DFT results

LDA predicts that TiOsFeAl in F-43m (+2.4% biaxial strain in the (001) plane) has an orbital magnetic moment μL of the most magnetic species of 0.057 μ_B, a total energy per atom referenced to zero strain of 15.90 meV per atom and a mean in-plane stress σ∥ (positive = tensile) of 8.269 GPa.
PBEsol predicts that CoPt3 in Pm-3m (-0.5% uniaxial strain along [001]) has an orbital magnetic moment μL of the most magnetic species of 0.057 μ_B, a total energy per atom referenced to zero strain of 0.244 meV per atom and a tension-positive uniaxial stress of -1.121 GPa.
LDA gives CrRh3 in Pm-3m (+2% biaxial strain in the (001) plane) an orbital magnetic moment μL of the most magnetic species of -0.009 μ_B, a total energy per atom referenced to zero strain of 15.46 meV per atom and a mean in-plane stress σ∥ (positive = tensile) of 9.200 GPa.
PBEsol predicts that FePt2Ni in Pmmm has an orbital magnetic moment μL of the most magnetic species of 0.073 μ_B.
LDA gives Zr2VMnGe2 in P-4m2 an orbital magnetic moment μL of the most magnetic species of 0.023 μ_B and an isotropic Poisson ratio (VRH) of 0.322.
PBEsol predicts that TiMnFePt in Pmmm has an orbital magnetic moment μL of the most magnetic species of 0.052 μ_B, a VRH shear modulus G of 67.89 GPa, an E_Hill of 180.7 GPa, an isotropic Poisson ratio (VRH) of 0.331, a vL (polycrystal) of 4.927 km/s and a polycrystalline shear wave velocity of 2.477 km/s.
r2SCAN gives MnCo3Fe2Ni2 in P-4m2 (remark: not the ground state; doubtful) an orbital magnetic moment μL of the most magnetic species of 0.054 μ_B.
PBEsol gives CoNiCu in P3m1 (at 4 GPa) an orbital magnetic moment μL of the most magnetic species of 0.065 μ_B.
LDA gives AlCo3 in Pm-3m (-1.5% biaxial strain in the (001) plane) an orbital magnetic moment μL of the most magnetic species of 0.086 μ_B.
PBEsol gives XA-type Fe2CoSi (+3% biaxial strain in the (001) plane, other dimensions held) an orbital magnetic moment μL of the most magnetic species of 0.034 μ_B, a total energy per atom referenced to zero strain of 28.61 meV per atom and a mean in-plane stress σ∥ (positive = tensile) of 13.68 GPa.
LDA gives FeNi in Pmma an orbital magnetic moment μL of the most magnetic species of 0.054 μ_B.
WC predicts that Co2FeAl in Fm-3m has an orbital magnetic moment μL of the most magnetic species of 0.062 μ_B.
r2SCAN gives Mn4SiC2As in P-6m2 (remark: not the ground state; doubtful) an orbital magnetic moment μL of the most magnetic species of 0.007 μ_B.
r2SCAN predicts that RuPt6Ni in P4/mmm (remark: doubtful) has an orbital magnetic moment μL of the most magnetic species of 0.060 μ_B.
PBEsol gives D03 Fe3Al (-1% biaxial strain in the (111) plane) an orbital magnetic moment μL of the most magnetic species of 0.051 μ_B, a total energy per atom referenced to zero strain of 3.416 meV per atom and a mean in-plane stress σ∥ (positive = tensile) of -4.487 GPa.
LDA gives CrCo7 in P-6m2 (remark: doubtful) an orbital magnetic moment μL of the most magnetic species of -0.002 μ_B, an isotropic Poisson ratio (VRH) of 0.270, a vL (polycrystal) of 6.915 km/s, a polycrystalline shear wave velocity of 3.881 km/s and a θD from elastic constants of 598.6 K.